Simulation summary

Crystal; Symmetry; Method; avg. NN distance at the Sn site (5 neighbors) [Å]
ordered Hf0.5Zr0.5SnO4; Pm, #6; DFT (PBEsol); 2.028